Calculated properties

formula & symmetry & case & theory & surface energy [J/m²] \\
\hline
K$_{3}$SiF$_{7}$(310) surface & P4/mbm & - & r2SCAN+rVV10 & 0.42 \\
RbHfF5 & Cmce & (001) surface & r2SCAN meta-GGA & 0.32 \\
LiRu$_{6}$P$_{4}$(10-10) surface & P-6m2 & - & r2SCAN meta-GGA & 2.07 \\
Ag$_{2}$GaAlSe$_{2}$S$_{2}$(110) surface & C2 & - & r2SCAN meta-GGA & 0.42 \\
TaW(111) surface & Pm-3m & - & r2SCAN meta-GGA & 3.53 \\
strontium orthoplumbate(001) surface & Pbam & - & r2SCAN meta-GGA & 0.98 \\
TiW3P4 & P-6m2 & (11-21) surface & r2SCAN meta-GGA & 2.28 \\
Ta$_{4}$W$_{3}$Ru(112) surface & Pmmm & - & r2SCAN meta-GGA & 3.13 \\
Mg$_{5}$SeS$_{4}$(114) surface & I4/mmm & - & r2SCAN meta-GGA & 0.61 \\
Sc$_{2}$ZrN$_{3}$(010) surface & Immm & - & DFT (PBEsol) & 1.48 \\
cubic zirconium oxysulfide(210) surface & - & - & r2SCAN+rVV10 & 1.30 \\
Tl2CdGeS4 & I-42m & (110) surface & r2SCAN meta-GGA & 0.13 \\
Na$_{2}$Se$_{2}$O$_{7}$(001) surface & P-1 & - & r2SCAN meta-GGA & 0.23 \\
PbNi$_{2}$InO$_{6}$(01-12) surface & R3 & - & r2SCAN meta-GGA & 1.16 \\
CuCdAlTe3 & C2221 & (310) surface & r2SCAN meta-GGA & 0.35 \\
TaNi$_{5}$Cu$_{2}$(112) surface & I4/mmm & spin-unpolarized & r2SCAN meta-GGA & 2.46 \\